{"formula": "Zr segregant at the Σ11 (113)[1-10] STGB in fcc Al", "case": "A = 0.93 nm² per solute", "xc": "r²SCAN", "remark": "not checked against measurements; may depend on the cell's size", "free surface segregation energy E_seg (bulk Al substitutional reference, as-cleaved solute site, exothermic negative) [eV]": 0.80}